r2SCAN-D4//ωB97X-D3(BJ) gives the gas-phase ligand exchange Nb(CH3)3Cl2 + BH3 → NbH(CH3)2Cl2 + BH2CH3 (remark: not checked against measurements) a reaction enthalpy at 298 K of -25.5 kJ/mol.

CCSD(T)//ωB97X-D3(BJ) predicts that gas-phase ligand exchange between Mo(CH<sub>3</sub>)F<sub>5</sub> and Al(CH<sub>3</sub>)<sub>3</sub> to form Mo(CH<sub>3</sub>)<sub>2</sub>F<sub>4</sub> and Al(CH<sub>3</sub>)<sub>2</sub>F (remark: not checked against measurements) has a reaction enthalpy at 298 K of -123.2 kJ/mol.

PBE0-D3(BJ)//ωB97X-D3(BJ) predicts that the gas-phase protolysis Pt(MeCp)(CH3)2F + HF → Pt(MeCp)(CH3)F2 + CH4 (remark: the same calculation in ωB97M-V missed its lab check on transition metals' reaction enthalpies) has a reaction enthalpy at 298 K of 24.5 kJ/mol.

PBE0-D3(BJ)//ωB97X-D3(BJ) predicts that gas-phase ligand exchange between Ta(CH<sub>3</sub>)<sub>2</sub>F<sub>3</sub> and Al(CH<sub>3</sub>)<sub>3</sub> to form Ta(CH<sub>3</sub>)<sub>3</sub>F<sub>2</sub> and Al(CH<sub>3</sub>)<sub>2</sub>F (remark: not checked against measurements) has a reaction enthalpy at 298 K of -14.7 kJ/mol.

ωB97M-V//ωB97X-D3(BJ) gives the homogeneous gas-phase protolytic reaction between Ga(CH<sub>3</sub>)<sub>2</sub>(NH<sub>2</sub>) and NH<sub>3</sub> producing Ga(CH<sub>3</sub>)(NH<sub>2</sub>)<sub>2</sub> and CH<sub>4</sub> a reaction enthalpy at 298 K of -50.3 kJ/mol, a Gibbs energy of reaction at 100 °C and 1 bar of -50.0 kJ/mol, a Gibbs energy of reaction at 200 °C and 1 bar of -50.1 kJ/mol, a Gibbs energy of reaction at 300 °C and 1 bar of -50.3 kJ/mol and a Gibbs energy of reaction at 400 °C and 1 bar of -50.6 kJ/mol.

r2SCAN-D4//ωB97X-D3(BJ) gives the gas-phase protolysis Ir(EtCp)(CO)2 + N2H4 → Ir(NH2NH)(CO)2 + EtCpH (EtCpH: 1-ethylcyclopentadiene) (remark: the same calculation in ωB97M-V missed its lab check on transition metals' reaction enthalpies) a reaction enthalpy at 298 K of 73.5 kJ/mol.

r2SCAN-D4//ωB97X-D3(BJ) gives the gas-phase insertion TiF4 + SiHCl → Ti(SiHClF)F3 (remark: the same calculation in ωB97M-V missed its lab check on transition metals' reaction enthalpies) a reaction enthalpy at 298 K of -129.4 kJ/mol.

PBE0-D3(BJ)//ωB97X-D3(BJ) predicts that the homogeneous gas-phase protolytic reaction between GeCl<sub>3</sub>NH<sub>2</sub> and NH<sub>3</sub> producing GeCl<sub>2</sub>(NH<sub>2</sub>)<sub>2</sub> and HCl has a reaction enthalpy at 298 K of 39.8 kJ/mol.

PW6B95-D3(BJ)//ωB97X-D3(BJ) predicts that the homogeneous gas-phase protolytic reaction between InH(CH<sub>3</sub>)<sub>2</sub> and H<sub>2</sub> producing InH<sub>2</sub>(CH<sub>3</sub>) and CH<sub>4</sub> has a reaction enthalpy at 298 K of -38.5 kJ/mol.

ωB97M-V//ωB97X-D3(BJ) predicts that the gas-phase protolysis YCp3 + CH3OH → Y(CH3O)Cp2 + CpH (remark: this method missed its lab check on transition metals' reaction enthalpies) has a reaction enthalpy at 298 K of 17.3 kJ/mol, a Gibbs energy of reaction at 100 °C and 1 bar of -4.4 kJ/mol, a Gibbs energy of reaction at 200 °C and 1 bar of -9.2 kJ/mol, a Gibbs energy of reaction at 300 °C and 1 bar of -13.8 kJ/mol and a Gibbs energy of reaction at 400 °C and 1 bar of -18.2 kJ/mol.

PBE0-D3(BJ)//ωB97X-D3(BJ) gives the vapor-phase oxidative addition (OA) step Ir(CH<sub>2</sub>CHCH<sub>2</sub>)(CO)<sub>2</sub> + H<sub>2</sub>O → IrH(CH<sub>2</sub>CHCH<sub>2</sub>)(OH)(CO)<sub>2</sub> (remark: the same calculation in ωB97M-V missed its lab check on transition metals' reaction enthalpies) a reaction enthalpy at 298 K of 31.0 kJ/mol.

CCSD(T)//ωB97X-D3(BJ) predicts that the protolytic ligand exchange Al(CH<sub>3</sub>CH(CH<sub>3</sub>)O)(CH<sub>3</sub>)<sub>2</sub> + CH<sub>3</sub>SH → Al(CH<sub>3</sub>S)(CH<sub>3</sub>)<sub>2</sub> + CH<sub>3</sub>CH(CH<sub>3</sub>)OH in the gas phase has a reaction enthalpy at 298 K of 33.9 kJ/mol.

ωB97M-V//ωB97X-D3(BJ) gives gas-phase ligand exchange between Ta(CH<sub>3</sub>)<sub>3</sub>Cl<sub>2</sub> and Zn(C<sub>2</sub>H<sub>5</sub>)<sub>2</sub> to form Ta(C<sub>2</sub>H<sub>5</sub>)(CH<sub>3</sub>)<sub>2</sub>Cl<sub>2</sub> and Zn(C<sub>2</sub>H<sub>5</sub>)(CH<sub>3</sub>) (remark: not checked against measurements) a reaction enthalpy at 298 K of -13.6 kJ/mol, a Gibbs energy of reaction at 100 °C and 1 bar of -18.3 kJ/mol, a Gibbs energy of reaction at 200 °C and 1 bar of -19.6 kJ/mol, a Gibbs energy of reaction at 300 °C and 1 bar of -20.8 kJ/mol and a Gibbs energy of reaction at 400 °C and 1 bar of -22.1 kJ/mol.

ωB97M-V//ωB97X-D3(BJ) gives the gas-phase protolysis AlCl3 + CH3C(O)OH → Al(CH3C(O)O)Cl2 + HCl a reaction enthalpy at 298 K of -69.9 kJ/mol, a Gibbs energy of reaction at 100 °C and 1 bar of -58.3 kJ/mol, a Gibbs energy of reaction at 200 °C and 1 bar of -55.1 kJ/mol, a Gibbs energy of reaction at 300 °C and 1 bar of -51.9 kJ/mol and a Gibbs energy of reaction at 400 °C and 1 bar of -48.8 kJ/mol.

CCSD(T)//ωB97X-D3(BJ) predicts that gas-phase ligand exchange between Ga(C<sub>2</sub>H<sub>5</sub>)<sub>3</sub> and In(CH<sub>3</sub>)<sub>3</sub> to form Ga(C<sub>2</sub>H<sub>5</sub>)<sub>2</sub>(CH<sub>3</sub>) and In(C<sub>2</sub>H<sub>5</sub>)(CH<sub>3</sub>)<sub>2</sub> (remark: not checked against measurements) has a reaction enthalpy at 298 K of 0.8 kJ/mol.

PW6B95-D3(BJ)//ωB97X-D3(BJ) predicts that the gas-phase ligand exchange SiCl(CH3)3 + SiCl(CH3)3 → SiCl2(CH3)2 + Si(CH3)4 (remark: not checked against measurements) has a reaction enthalpy at 298 K of 14.1 kJ/mol.

CCSD(T)//ωB97X-D3(BJ) predicts that the gas-phase addition WOF4 + N2H4 → W(NH2NH)(OH)F4 (remark: not checked against measurements) has a reaction enthalpy at 298 K of -22.9 kJ/mol.

r2SCAN-D4//ωB97X-D3(BJ) gives the homogeneous gas-phase protolytic reaction between CrO<sub>2</sub>Cl<sub>2</sub> and HI producing CrO<sub>2</sub>ClI and HCl (remark: the same calculation in ωB97M-V missed its lab check on transition metals' reaction enthalpies) a reaction enthalpy at 298 K of -9.5 kJ/mol.

CCSD(T)//ωB97X-D3(BJ) gives the vapor-phase oxidative addition (OA) step Ir(CH<sub>2</sub>CHCH<sub>2</sub>)(CO)<sub>2</sub> + SiH<sub>4</sub> → IrH(CH<sub>2</sub>CHCH<sub>2</sub>)(SiH<sub>3</sub>)(CO)<sub>2</sub> (remark: the same calculation in ωB97M-V missed its lab check on transition metals' reaction enthalpies) a reaction enthalpy at 298 K of -75.2 kJ/mol.

ωB97M-V//ωB97X-D3(BJ) gives the gas-phase protolysis TiI4 + PH3 → Ti(PH2)I3 + HI (remark: this method missed its lab check on transition metals' reaction enthalpies) a reaction enthalpy at 298 K of 103.5 kJ/mol, a Gibbs energy of reaction at 100 °C and 1 bar of 93.7 kJ/mol, a Gibbs energy of reaction at 200 °C and 1 bar of 90.5 kJ/mol, a Gibbs energy of reaction at 300 °C and 1 bar of 87.0 kJ/mol and a Gibbs energy of reaction at 400 °C and 1 bar of 83.4 kJ/mol.

r2SCAN-D4//ωB97X-D3(BJ) predicts that the homogeneous gas-phase protolytic reaction between Ti(NH<sub>2</sub>)<sub>2</sub>F<sub>2</sub> and NH<sub>3</sub> producing Ti(NH<sub>2</sub>)<sub>3</sub>F and HF (remark: the same calculation in ωB97M-V missed its lab check on transition metals' reaction enthalpies) has a reaction enthalpy at 298 K of 111.2 kJ/mol.

ωB97M-V//ωB97X-D3(BJ) predicts that the gas-phase protolysis ScBr3 + HN(CH3)2 → Sc(N(CH3)2)Br2 + HBr (remark: this method missed its lab check on transition metals' reaction enthalpies) has a reaction enthalpy at 298 K of 75.4 kJ/mol, a Gibbs energy of reaction at 100 °C and 1 bar of 80.6 kJ/mol, a Gibbs energy of reaction at 200 °C and 1 bar of 82.0 kJ/mol, a Gibbs energy of reaction at 300 °C and 1 bar of 83.3 kJ/mol and a Gibbs energy of reaction at 400 °C and 1 bar of 84.5 kJ/mol.

r2SCAN-D4//ωB97X-D3(BJ) gives the gas-phase reaction Ru(EtCp)(dmpd) + Si(NH2)4 → Ru(dmpd)(NH2) + Si(NH2)3(cyclo[C(CH2CH3)CHCHCHCH]) (second reactant: a molecular model of an amino group; surface modeled: silicon nitride; dmpd: 2,4-dimethylpentadienyl) (remark: not checked against measurements) a reaction enthalpy at 298 K of 287.4 kJ/mol.

PW6B95-D3(BJ)//ωB97X-D3(BJ) predicts that the gas-phase ligand exchange TiH(CH3)Cp2 + SiH4 → TiH2Cp2 + SiH3CH3 (remark: not checked against measurements) has a reaction enthalpy at 298 K of -23.1 kJ/mol.